DFT results

In the lab, unstrained TiN (Fm-3m) shows a plasma energy of 7 eV. According to optB88-vdW, rock-salt TiN [Fm-3m] (+2.4% uniaxial strain along [111]) has a density of electronic states g(E) within roughly 0.2 eV on either side of the Fermi level of 0.442 states/eV per atom, a mean magnitude of the group velocity on the Fermi surface of 6.696 10⁵ m/s, a direction-averaged Drude plasma frequency of 7.462 eV, an in-plane Drude plasma frequency of 7.559 eV, a bare c-axis plasma frequency ωp,c of 7.265 eV and a product of resistivity and electron mean free path, averaged over directions of 6.122 10⁻¹⁶ Ω m².
At the vdW-DF-cx level, AuAgLi2 [Fm-3m] (on the lattice of AuAgZn2) shows a bulk modulus B of 58 GPa.